Simulation summary

1. ZrTi2N3 (space group #155): MACE-MPA-0 (machine-learned potential) enthalpy of formation -1.66 eV per atom